At the r2SCAN meta-GGA level, AlCu₃ (space group Pm3̄n) shows an electrons per atom (filled shells, Cu 3d) of 9.7, a band centre from the Fermi level (filled shells, Cu 3d) of -3.25 eV, an electrons per atom (filled shells, Al 3p) of 2.7 and a band centre from the Fermi level (filled shells, Al 3p) of -3.79 eV.
At the r2SCAN meta-GGA level, AlKO₇P₂ (space group P2₁/c) shows a bulk modulus of 70 GPa.
According to r2SCAN meta-GGA, ordered Hf₀.₂₅Ti₀.₇₅Fe (space group P4/mmm) has an interband ε2 (3 eV) of 33 and an interband ε2 (5 eV) of 12.
At the r2SCAN meta-GGA level, K₂Mg₅Pb₃ (space group I4/mmm) shows a states at the Fermi level per eV per atom of its element (Pb 6s) of 0.011 and a states at the Fermi level per eV per atom of its element (Pb 6p) of 0.82.